Simulation summary

Compound & Symmetry & System & Theory & Remark & Result \\
\hline
Na3Co3Al2O9 & P321 & - & r²SCAN+U & - & magnetic moment 0.00 μB per atom \\
Li$_{3}$Y$_{3}$FeSb$_{2}$ & P$\bar{6}$2m, #189 & - & DFT-PBE & - & density 4.87 g/cm³; energy above competing phases 110 meV/atom; cohesive energy 3.55 eV/atom; states at Fermi level 0.65 per eV per atom \\
FeGa$_{2}$ & P4$_{2}$/mmc, #131 & - & DFT (r2SCAN) & - & volume 15.2 Å³ per atom \\
Rb$_{2}$PdS$_{3}$ & C2/c, #15 & - & optB86b-vdW & - & density 3.74 g/cm³ \\
Sr$_{2}$Si(CN$_{2}$)$_{4}$ & I$\bar{4}$, #82 & - & G0W0 with the Bethe-Salpeter equation (from r²SCAN) & - & calculated optical gap by G0W0 and the Bethe-Salpeter equation 5.69 eV; energy of the lowest direct exciton by G0W0 and the Bethe-Salpeter equation 5.69 eV; calculated binding energy of the exciton that the optical gap counts 1.55 eV \\
Sr$_{3}$CoO$_{5}$ & P$\bar{3}$, #147 & - & DFT (r2SCAN) & - & density 4.77 g/cm³; cohesive energy 5.15 eV/atom \\
RaVN2F4 & I-4m2, #119 & - & r²SCAN+U & - & magnetic moment 0.00 μB per atom \\
Ra2SrMoO6 & I4/m & compare: mixture & RPBE & - & volume in RPBE 17.17 Å³ per atom; formation energy in RPBE -2.387 eV per atom \\
MnZr$_{2}$NS$_{2}$ & P$\bar{3}$m1, #164 & - & r²SCAN+rVV10 & - & volume 15.5 Å³ per atom \\
Ti$_{3}$VAl$_{2}$C$_{2}$ & P3m1, #156 & - & DFT (r2SCAN) & - & density 4.26 g/cm³; energy above competing phases 8 meV/atom; cohesive energy 5.88 eV/atom; states at Fermi level 0.43 per eV per atom \\
K$_{2}$CoF$_{6}$ & Fm$\bar{3}$m, #225 & - & r²SCAN+U & the magnetic order is undecided & largest atomic moment 0.91 μB; magnetisation 0.09 T; lead of parallel spins over the best other order 0.0 meV per magnetic atom \\
Ti$_{2}$FeSi$_{2}$ & C2/m, #12 & - & DFT (r2SCAN) & - & density 4.94 g/cm³; energy above competing phases 60 meV/atom; cohesive energy 5.32 eV/atom; states at Fermi level 0.42 per eV per atom \\